First-principles data

SnNi₂Dy₂ (P4/mbm, No. 127) / DFT (r2SCAN) / shear modulus: 40 GPa / Young's modulus: 105 GPa
Nb₂TiC₃ (P3̄m1, No. 164) / DFT (r2SCAN) / net moment: 0.00 μB/atom